DFT results

α-OSn (P4/nmm), hydrogen interstitial neighboring a vacant tin site, q = -1, point group C1, approximately Cs by PBEsol at r2SCAN's lattice → bond length H-O (at the defect) 0.986 Å, distance H···O (to the nearest acceptor that the defect's H faces) 2.311 Å
monoclinic HfO2 (P21/c), Ti on Hf's site next to interstitial H, charge 0, C1 symmetry by r2SCAN → bond length H-O (at the defect) 0.985 Å, distance H···O (to the nearest acceptor that the defect's H faces) 1.802 Å, net spin moment 1 μB
rutile GeO$_2$ (P4$_2$/mnm), hydrogen interstitial neighboring a nitrogen-for-oxygen substitution, Cs geometry, charge q = +1 by RPBE at r2SCAN's lattice → bond length H-O (at the defect) 0.999 Å, distance H···O (to the nearest acceptor that the defect's H faces) 1.842 Å, mean distance from N to 3 Ge neighbours (for the defect's N) 1.904 Å
MgO (Fm-3m), Li on Mg's site next to interstitial H, charge 0, Cs symmetry by PBEsol at r2SCAN's lattice → bond length H-O (at the defect) 0.996 Å, distance H···O (to the nearest acceptor that the defect's H faces) 1.94 Å, bond length Li-H (at the defect) 1.732 Å
θ-Al$_2$O$_3$ (C2/m), hydrogen interstitial neighboring a magnesium-for-aluminum substitution, q = 0, point group C1 by RPBE at r2SCAN's lattice → bond length H-O (at the defect) 1.000 Å, distance H···O (to the nearest acceptor that the defect's H faces) 1.712 Å